{"compound": "V_O near the a-La2O3/a-HfO2 interface", "system": "5.2 Å into the amorphous HfO2 from interface 2, at a site bonded to 3 Hf", "method": "r2SCAN", "remark": "one site in one model; shallow levels aren't counted; includes a wider rearrangement of the stack; a lower structure may be missing", "most stable defect charge state with the Fermi energy at the amorphous La2O3 valence-band edge [e]": 2, "stable defect charge for the Fermi level at the bottom of the conduction band of amorphous La2O3 [e]": -2}
{"compound": "an O vacancy with added 2 F near the interface of amorphous La2O3 on amorphous SiO2", "system": "0.5 Å into the amorphous La2O3 from interface 1", "method": "TASK", "remark": "one site in one model; shallow levels aren't counted", "most stable defect charge state with the Fermi energy at the amorphous La2O3 valence-band edge [e]": 0.00, "stable defect charge for the Fermi level at the bottom of the conduction band of amorphous La2O3 [e]": -2}